Computed values

| Formula | Symmetry | Case | Method | Remark | Ionization energy [eV] |
|---|---|---|---|---|---|
| (100) LaBiO₃ surface | #62 | 6.5 Å film | DFT-HSE06 | - | 6.00 |
| GaAlSeS | #156 | two-dimensional (2D) nanosheet, 4 layers | r²SCAN+D3(BJ) | doubtful | 3.90 |
| Mn₂GeI₆ | #162 | two-dimensional (2D) nanosheet, 2 layers | HSEsol | not the ground state | 6.32 |
| MgCdZn2Se4 | Cm | (010) surface, 6.2 Å film | r²SCAN+D3(BJ)-ATM | - | 6.00 |